the aqueous cleavage of the Si-C bond of Si(OH)2F-CH2SiH3 (a cluster model of SiC or SiCO) by HF, 3 further explicit waters, etchant at 1 mol/L, direct path with no adduct / DLPNO-CCSD(T)/CBS//B3LYP-D4 plus ωB97M-V/SMD solvation (remark: this method missed its lab check; the change with temperature is unreliable) / base-10 logarithm of the per-bond Eyring rate in s⁻¹ at 80 °C and an etchant concentration of 1 mol L⁻¹: -12.7
IrAl thermal ALD with alternating IrCl(CO)<sub>3</sub> and Al(CH<sub>3</sub>)<sub>3</sub> pulses, IrCl(CO)<sub>3</sub> first, on IrAl(110) with mixed Al–Ir termination, doses: 10 Pa for 2 s then 100 Pa for 10 s, with 5 s purges / a mean-field microkinetic model on RPBE//rev-vdW-DF2 (worse than guessing on published processes) (remark: this model missed its lab check; growth from the precursor alone may be false; the model has no sink for the precursor's carbon, so any that stays limits growth; saturation is unsure, as dense layers rebuild the surface; unlimited, CVD-like growth from an endless supply of gas, off the film's composition, with solid C favoured; not yet steady) / net Al GPC at 400 °C: 0.34 atoms/nm² / net Ir GPC at 400 °C: 0.21 atoms/nm²
In-doped wurtzite GaN with In on 25% of cation sites, fully relaxed, single Ga<sub>36</sub>In<sub>12</sub>N<sub>48</sub> SQS, single domain / DFT-r2SCAN (remark: not checked against measurements) / elastic constant C<sub>11</sub>: 315 GPa / elastic constant C<sub>12</sub>: 126 GPa / elastic constant C<sub>13</sub>: 96 GPa / elastic constant C<sub>33</sub>: 339 GPa / elastic constant C<sub>44</sub>: 82 GPa
Si(100)-(2×1), with one H on each dimer atom, carrying the product of MoO2Br2 → MoOBr2(H)* + O* (with what it took from the surface in brackets), reaction MoHOBr2* + H2 → MoH2OBr* + HBr, 1.18 nm² cell, gas at 10 Pa / transition-state theory on r²SCAN+rVV10 (remark: not checked against measurements) / log10 of the net rate per site in s⁻¹ at 150 °C, ignoring competing reactions: -6.9 / log10 of the net rate per site in s⁻¹ at 250 °C, ignoring competing reactions: -5.1 / log10 of the net rate per site in s⁻¹ at 350 °C, ignoring competing reactions: -3.9 / log10 of the net rate per site in s⁻¹ at 450 °C, ignoring competing reactions: -3.0
gas-phase dissociation TiPhCl3⁺ → TiPhCl2 + Cl⁺ / ωB97M-V//ωB97X-D3(BJ) (remark: not checked against measurements) / dissociation energy at 0 K: 7.84 eV
the gas-phase reaction GaMeF2 → GaF2 + Me / PBE0-D3(BJ) (remark: not checked against measurements) / bond dissociation enthalpy at 298 K: 317.2 kJ/mol / ΔrS(298 K, 1 bar): 147 J/(mol K)
PdBe12 [I4/mmm], r2SCAN structure / DFT-PBEsol / resistivity–mean free path product for transport along a, constant-λ approximation: 25.1 ×10⁻¹⁶ Ω m² / (ρ₀λ)_c, constant mean free path: 15.4 ×10⁻¹⁶ Ω m² / ρ×λ figure of merit (constant mean free path, from the isotropic average of the conductivity tensor): 20.8 ×10⁻¹⁶ Ω m²
θ-TaN [P-6m2, No. 187], pair made of a germanium-for-tantalum substitution and a missing tantalum atom (Ge<sub>Ta</sub>–V<sub>Ta</sub>), in the lowest-energy configuration along its migration path / RPBE (remark: a rival form or path lies close; not checked against measurements) / relaxation volume: -1.6 Å^3
rutile SnO<sub>2</sub>, lanthanum-for-tin substitution (La<sub>Sn</sub>) / r²SCAN with HSE06 band edges + a polaron self-interaction correction (remark: such peaks were too low in GaN; this method missed its lab check on levels) / peak photon energy emitted if electron capture by the 0 charge state is radiative: 0.82 eV
amorphous HfO<sub>2</sub> surface with an OH density of 6.7 nm⁻², reaction O-H* + Ru(tmm)(CO)3 → O-Ru(CO)3(tmm·H)* (Ru(tmm)(CO)3 = tricarbonyl(trimethylenemethane)ruthenium) at a full inhibitor layer of butylphosphonic acid (bound by BuPO3H2 + OH* → PC4H10O3* + H2O; 3.3 per nm²), surface cell area 1.19 nm², p = 10 Pa / transition-state theory on HSE06-D3(BJ)//r²SCAN+rVV10 (remark: not checked against measurements; a higher saddle may lie on the way; from a constrained structure, not a true saddle; one patch of a glass that a learned potential made; with estimated vibrations) / base-10 logarithm of the unimolecular rate constant from the adsorbed state in s⁻¹ at 250 °C: -15.2
interstitial O in amorphous InGaZnO4 of low density (5.24 g/cm³), at a site where it rests at charge 0 as a peroxide ion, with O bonded to In at 2.18 Å, In at 2.21 Å, and O bonded to Ga at 1.96 Å, In at 2.22 Å, Fermi level at the conduction band minimum, against ½O2 / DFT-r2SCAN (remark: a learned potential made the glass; not checked against measurements, and a related check on crystals missed; a single hole may be bound too weakly; one site in one model; a lower form of another sort isn't counted) / charged-state formation energy (q = -1): -0.50 eV
monoclinic ZrO<sub>2</sub>, pair made of a carbon-for-oxygen substitution and a hydrogen interstitial (C<sub>O</sub>–H<sub>i</sub>), charge 0, spin 1/2, on the O site with 3 Zr at a mean 2.09 Å, about C1 symmetry, nucleus: Zr with 6 O at 2.10 to 2.24 Å, 1 C at 2.21 Å and 1 H at 2.25 Å, 2.21 Å from the atom with the most spin / DD-PBE0 on HSE06 geometries (remark: this charge is never the stable one; the sign means little, as η is near 1) / e²qQ/h (⁹¹Zr): 20.0 MHz
(101) face of alpha-cristobalite SiO<sub>2</sub> carrying 4.9 hydroxyls per square nanometre as single silanols, C atom (in C6H17HfN2O2; bonded to 2 H, N and C; one of 2 alike) of the adsorbed product of the step O-Hf(NEtMe)3* + H2O2 → O-Hf(NEtMe)2(OOH)* + HNEtMe (earlier: Hf(NEtMe)4 binds at O-H and loses NEtMe as HNEtMe), surface coverage 0.61 nm⁻² / HSE06 ΔSCF on r²SCAN+rVV10 geometries (remark: not checked against measurements; the product may have lower forms) / C 1s core-level shift with respect to C bound to 2 H, N and C in gaseous TEMAH: -0.20 eV
wurtzite GaN with 4.17% Sr and 4.17% Zr on the cation sublattice, 0 GPa, Ga<sub>44</sub>Sr<sub>2</sub>Zr<sub>2</sub>N<sub>48</sub> quasirandom supercell, single configuration / DFT-PBEsol (remark: not checked against measurements) / a-axis lattice constant: 3.233 angstrom / unit-cell dimension along the c axis: 5.225 angstrom
hydrogen-terminated Si(001)-2×1 surface, reaction PH3(g) + H* → PH2* + H2(g) (exchange with a surface group; the two bonds swap partners) at a surface Ge atom next to Si, in-plane supercell area 2.36 nm² / HSE06-D3(BJ)//r²SCAN+rVV10 (remark: not checked against measurements) / surface reaction barrier from the adsorbed reactant, E<sub>act</sub>: 2.21 eV / apparent barrier referenced to separated reactants: 1.90 eV / reverse activation barrier measured from the adsorbed final state: 2.33 eV / overall energy barrier including desorption (largest rise from any state to a later one): 2.21 eV
I⁺ fragment ion production via e⁻ + TiOI<sub>2</sub> → TiOI + I⁺ + 2e⁻ in the gas phase / CCSD(T)//ωB97X-D3(BJ) (remark: not checked against measurements; some of this molecule's thresholds have a large triples correction; includes a large, rough spin-orbit shift) / thermochemical threshold E<sub>th</sub>(0 K): 13.42 eV